HSE06 on r2SCAN geometries run on amorphous Ga2O3, 72 Ga atoms, defect-free, quenched sample 5 (remark: such values missed their lab check; a learned potential made the glass) finished: absolute gallium-71 quadrupolar coupling C_Q averaged over all gallium atoms = 17.4 MHz, mean absolute ⁷¹Ga quadrupolar coupling constant C_Q over the 39 sites coordinated by 4 O atoms = 19.1 MHz, mean absolute ⁷¹Ga quadrupolar coupling constant C_Q over the 28 sites coordinated by 5 O atoms = 15.8 MHz, mean absolute ⁷¹Ga quadrupolar coupling constant C_Q over the 5 sites coordinated by 6 O atoms = 12.5 MHz
r²SCAN run on amorphous oxide of In and Ga in the atomic ratio 1:5, 60 Ga atoms, no defects, quench #6 (remark: such values missed their lab check; a learned potential made the glass) finished: absolute gallium-71 quadrupolar coupling C_Q averaged over all gallium atoms = 15.8 MHz, mean absolute ⁷¹Ga quadrupolar coupling constant C_Q over the 41 sites coordinated by 4 O atoms = 16.2 MHz, mean absolute ⁷¹Ga quadrupolar coupling constant C_Q over the 19 sites coordinated by 5 O atoms = 14.9 MHz